Compound; Case; Functional; Remark; Nuclear quadrupole coupling constant C_Q of ¹⁷O [MHz]; EFG asymmetry parameter η
a-InGaZnO₄ at a low density of 4.75 g/cm³; "O atom (of a hydroxyl; neighbours Zn at 2.21 Å (which has 4 O), In at 2.26 Å (6 O), In at 2.43 Å (6 O); H at 0.973 Å; 0.97 Å from the defect) at interstitial H (charge +1; as a hydroxyl; nearest metals Zn at 2.6 Å, In at 2.6 Å, In at 2.7 Å, Ga at 3.3 Å and Ga at 3.6 Å)"; HSE06 on r2SCAN geometries; "such values missed their lab check; a learned potential made the glass; includes a lasting rearrangement of the glass"; -5.36; 0.50